Calculated properties

Bi2MnTe4 (R-3m) by r²SCAN+D4 (remark: without LO-TO splitting) -> top optical phonon 157 cm⁻¹